Computed values

At the DFT-PBEsol level, Na<sub>3</sub>AsS<sub>4</sub> in P-43m, cubic (remark: doubtful) shows an electron band mass of 1.59 m_e.